Calculated properties

1. TaRhCoPt [Pmmm], -0.5% uniaxial strain along [001]: r2SCAN magnetic moment per atom 0.23 Bohr magnetons per atom